MACE-MPA-0 (machine-learned potential) predicts that Sc2TiS4 in Cmmm has an atomic volume of 19.1 Å³ per atom. PET-OMAD-S (machine-learned potential) gives AlLaAg2 in R-3m an atomic volume of 22.2 Å³ per atom. GGA-PBEsol predicts that TiNb3B4 in Cm has an atomic volume of 11.0 Å³ per atom. GGA-PBEsol predicts that LaIrGe2Sn in I4mm has an atomic volume of 21.3 Å³ per atom. r²SCAN predicts that ordered Ba1.5Sr0.5Pd2Ag in C2 has an atomic volume of 26.2 Å³ per atom. r2SCAN+rVV10 predicts that Ca2LaTaO6 in R-3 has an atomic volume of 14.3 Å³ per atom. GGA-PBEsol predicts that RbMgAgTe2 in I-4m2 (+1% uniaxial strain along [001]) has an atomic volume of 30.9 Å³ per atom. r²SCAN gives Nb5VN3 in Cm an atomic volume of 13.0 Å³ per atom. r²SCAN predicts that Nb2Rh2BiSb in P-4m2 has an atomic volume of 20.4 Å³ per atom. HSEsol gives Ba4Mn4Sn3Ge in I4mm (remark: not the ground state; doubtful) an atomic volume of 30.0 Å³ per atom. PET-OMAD-S (machine-learned potential) gives ordered Ga0.5Sc0.5YN2 in Cm an atomic volume of 12.5 Å³ per atom. Stillinger-Weber (force field) predicts that ordered Hg0.25Zn0.75S0.25Te0.75 in R3m has an atomic volume of 27.1 Å³ per atom.